DFT results

Ti3GaN2 (P63/mmc) | HISS | density of states N(E) averaged over approximately EF ± 0.4 eV 0.372 states/eV per atom
LaPtSn2Si (I4mm), in the unit cell of LaPtGe2Si | OFR2 | density of states N(E) averaged over approximately EF ± 0.2 eV 0.276 states/eV per atom